Relaxed structures from a DFT study of SiCl2 adsorbed on Si-terminated Mo3Si(110) precovered with 14.8 F per nm²

They can include metastable forms and reference structures, such as a clean host or a free molecule. Learned potentials proposed many of the starting structures, and made any amorphous part.

A slab (Cl2F20Mo48Si25), relaxed in rev-vdW-DF2 with the first 32 atoms held:
95
Lattice="11.9807 0 0 -3.9936 11.2955 0 0 0 22.5" pbc="T T F"
Si 5.99 0 6
Si 9.984 1.412 6
Si 1.997 2.824 6
Si 5.99 4.236 6
Si -1.997 5.648 6
Si 1.997 7.06 6
Si 5.99 8.472 6
Si -1.997 9.884 6
Mo 0.499 0.706 6.865
Mo 3.494 0.706 6.865
Mo -0.499 3.53 6.865
Mo 8.486 3.53 6.865
Mo 4.493 6.354 6.865
Mo 7.488 6.354 6.865
Mo 0.499 9.178 6.865
Mo 3.494 9.178 6.865
Mo 7.987 0.706 7.729
Mo 5.99 2.118 7.729
Mo 3.994 3.53 7.729
Mo 1.997 4.942 7.729
Mo 0 6.354 7.729
Mo -1.997 7.766 7.729
Mo 7.987 9.178 7.729
Mo 5.99 10.589 7.729
Mo 1.498 2.118 8.594
Mo 10.483 2.118 8.594
Mo 6.489 4.942 8.594
Mo 9.485 4.942 8.594
Mo 2.496 7.766 8.594
Mo 5.491 7.766 8.594
Mo -1.498 10.589 8.594
Mo 1.498 10.589 8.594
Si 11.974 0.004 9.417
Si 4.001 1.423 9.417
Si 7.975 2.801 9.413
Si 0.015 4.242 9.416
Si 3.968 5.621 9.399
Si -0.005 8.466 9.422
Si 3.999 9.91 9.412
Si 8.007 7.055 9.464
Mo -2.535 9.12 10.297
Mo 9.433 0.645 10.394
Mo 6.53 0.761 10.402
Mo 5.442 3.465 10.393
Mo 2.528 3.585 10.396
Mo 1.457 6.283 10.394
Mo -1.473 6.422 10.369
Mo 6.55 9.23 10.363
Mo 9.959 3.565 11.038
Mo 5.974 6.366 11.036
Mo 4.026 7.765 11.028
Mo 1.991 0.697 11.091
Mo -0.029 2.13 11.133
Mo 7.913 4.922 11.146
Mo 2.023 9.143 11.087
Mo 0.016 10.572 11.121
Mo 4.322 1.951 11.964
Mo 7.675 2.256 11.982
Mo 0.342 4.81 11.973
Mo 3.642 5.125 11.959
Mo -0.423 7.926 11.988
Mo 4.39 10.425 11.972
Mo 7.653 10.695 11.97
Mo 8.464 7.729 12.237
Si -1.971 9.892 12.795
Si 9.723 5.607 12.92
Si 6.054 8.232 12.93
Si 1.684 2.404 13.161
Si 1.445 10.903 13.25
Si 10.655 1.771 13.291
Si 2.304 7.742 13.262
Si 6.686 4.7 13.417
F 9.003 1.506 13.631
F -0.649 5.71 13.646
F 3.287 2.865 13.65
F 5.016 4.672 13.673
F 2.694 6.141 13.705
F 5.452 9.699 13.699
F 3.088 11.039 13.69
F 5.168 1.204 13.823
F 1.187 3.927 13.784
F 11.101 0.264 13.942
F 6.929 3.098 13.912
F 0.75 7.655 13.908
F 9.295 4.703 14.214
F 5.466 7.367 14.177
F -1.818 10.19 14.408
F 1.436 1.533 14.484
F 3.027 8.445 14.504
F 10.935 2.669 14.583
F 0.918 10.195 14.582
Si 8.69 8.012 14.652
F 7.018 5.435 14.801
Cl -1.828 7.322 15.913
Cl 7.494 9.069 15.941

A slab (Cl2F20Mo48Si25), relaxed in rev-vdW-DF2 with the first 32 atoms held:
95
Lattice="11.9807 0 0 -3.9936 11.2955 0 0 0 22.5" pbc="T T F"
Si 5.99 0 6
Si 9.984 1.412 6
Si 1.997 2.824 6
Si 5.99 4.236 6
Si -1.997 5.648 6
Si 1.997 7.06 6
Si 5.99 8.472 6
Si -1.997 9.884 6
Mo 0.499 0.706 6.865
Mo 3.494 0.706 6.865
Mo -0.499 3.53 6.865
Mo 8.486 3.53 6.865
Mo 4.493 6.354 6.865
Mo 7.488 6.354 6.865
Mo 0.499 9.178 6.865
Mo 3.494 9.178 6.865
Mo 7.987 0.706 7.729
Mo 5.99 2.118 7.729
Mo 3.994 3.53 7.729
Mo 1.997 4.942 7.729
Mo 0 6.354 7.729
Mo -1.997 7.766 7.729
Mo 7.987 9.178 7.729
Mo 5.99 10.589 7.729
Mo 1.498 2.118 8.594
Mo 10.483 2.118 8.594
Mo 6.489 4.942 8.594
Mo 9.485 4.942 8.594
Mo 2.496 7.766 8.594
Mo 5.491 7.766 8.594
Mo -1.498 10.589 8.594
Mo 1.498 10.589 8.594
Si 11.972 0.004 9.418
Si 3.999 1.42 9.421
Si 7.98 2.806 9.413
Si 0.009 4.238 9.417
Si 3.973 5.63 9.414
Si -0.014 8.47 9.418
Si 4.018 9.895 9.417
Si 8.003 7.051 9.466
Mo -2.535 9.123 10.289
Mo 9.434 0.648 10.386
Mo 6.527 0.77 10.396
Mo 5.439 3.472 10.394
Mo 2.526 3.587 10.397
Mo 1.461 6.279 10.383
Mo -1.471 6.423 10.354
Mo 6.537 9.221 10.363
Mo 5.968 6.356 11.04
Mo 2.011 9.192 11.001
Mo 2.001 0.695 11.089
Mo 9.974 3.568 11.06
Mo 3.966 7.758 11.118
Mo -0.021 2.123 11.15
Mo 7.913 4.918 11.158
Mo 0.032 10.571 11.155
Mo 4.292 1.984 11.97
Mo 7.693 2.224 11.969
Mo 0.317 4.851 11.972
Mo 3.68 5.072 11.995
Mo -0.427 7.874 12.005
Mo 4.369 10.455 11.98
Mo 7.659 10.685 11.957
Mo 8.48 7.739 12.225
Si -1.967 9.881 12.782
Si 9.716 5.617 12.899
Si 6.065 8.226 12.924
Si 1.575 2.478 13.173
Si 10.629 1.688 13.266
Si 1.283 10.91 13.337
Si 6.777 4.615 13.42
Si 2.786 7.551 13.364
F -0.593 6.039 13.546
F 8.979 1.292 13.58
F 3.19 2.989 13.594
F 5.113 4.562 13.675
F 1.141 7.696 13.67
F 5.433 9.659 13.708
F 2.945 10.952 13.68
F 1.044 3.982 13.834
F 11.141 0.203 13.941
F 5.042 1.208 13.898
F 7.024 3.005 13.928
F 2.903 5.958 13.918
F 5.596 7.307 14.193
F 9.504 4.789 14.278
F -1.87 10.224 14.394
F 1.427 1.589 14.499
F 10.813 2.578 14.58
Si 8.732 8.034 14.644
F 3.247 8.348 14.668
F 0.83 10.148 14.664
F 7.124 5.336 14.805
Cl -1.727 7.439 15.89
Cl 7.505 9.033 15.95

A slab (F20Mo48Si24), relaxed in rev-vdW-DF2 with the first 32 atoms held:
92
Lattice="11.9807 0 0 -3.9936 11.2955 0 0 0 22.5" pbc="T T F"
Si 5.99 0 6
Si 9.984 1.412 6
Si 1.997 2.824 6
Si 5.99 4.236 6
Si -1.997 5.648 6
Si 1.997 7.06 6
Si 5.99 8.472 6
Si -1.997 9.884 6
Mo 0.499 0.706 6.865
Mo 3.494 0.706 6.865
Mo -0.499 3.53 6.865
Mo 8.486 3.53 6.865
Mo 4.493 6.354 6.865
Mo 7.488 6.354 6.865
Mo 0.499 9.178 6.865
Mo 3.494 9.178 6.865
Mo 7.987 0.706 7.729
Mo 5.99 2.118 7.729
Mo 3.994 3.53 7.729
Mo 1.997 4.942 7.729
Mo 0 6.354 7.729
Mo -1.997 7.766 7.729
Mo 7.987 9.178 7.729
Mo 5.99 10.589 7.729
Mo 1.498 2.118 8.594
Mo 10.483 2.118 8.594
Mo 6.489 4.942 8.594
Mo 9.485 4.942 8.594
Mo 2.496 7.766 8.594
Mo 5.491 7.766 8.594
Mo -1.498 10.589 8.594
Mo 1.498 10.589 8.594
Si 11.96 0.02 9.424
Si 3.994 1.413 9.423
Si 7.973 2.811 9.412
Si 0.004 4.247 9.439
Si 3.99 5.633 9.421
Si 7.989 7.049 9.436
Si -0.009 8.462 9.43
Si 4.011 9.879 9.442
Mo -1.465 6.418 10.346
Mo -2.528 9.132 10.262
Mo 9.424 0.67 10.382
Mo 6.516 0.761 10.389
Mo 5.435 3.466 10.388
Mo 2.519 3.59 10.383
Mo 1.481 6.294 10.376
Mo 6.527 9.249 10.38
Mo 5.98 6.353 11.045
Mo 2.015 9.162 11.037
Mo 2.02 0.678 11.081
Mo 9.994 3.546 11.085
Mo 7.914 4.91 11.149
Mo 0.026 2.145 11.157
Mo 3.978 7.736 11.211
Mo 0.02 10.534 11.187
Mo 4.288 1.993 11.963
Mo 7.681 2.226 11.964
Mo 0.309 4.976 12.037
Mo 3.642 5.02 11.985
Mo 8.547 7.712 11.991
Mo -0.436 7.814 12.044
Mo 4.3 10.525 12.017
Mo 7.679 10.724 11.951
Si 6.025 8.468 12.74
Si 9.738 5.567 12.773
Si -2.023 9.809 12.828
Si 10.473 1.674 13.17
Si 1.429 2.489 13.253
Si 6.756 4.605 13.368
Si 1.147 10.878 13.421
F 8.839 1.108 13.541
F 0.252 6.573 13.524
F 3.071 2.96 13.571
Si 3.332 7.35 13.635
F 5.104 4.538 13.695
F 2.811 10.83 13.718
F 5.293 9.61 13.807
F 11.058 0.228 13.9
F 5.01 1.224 13.889
F 7.029 3.005 13.914
F 0.898 3.957 13.918
F 2.798 5.765 13.902
F 7.049 7.885 13.917
F 9.913 5.362 14.361
F 2.182 8.198 14.351
F -1.973 10.106 14.418
F 10.534 2.606 14.473
F 1.326 1.561 14.55
F 7.197 5.364 14.696
F 4.495 7.318 14.75
F 0.636 10.242 14.784
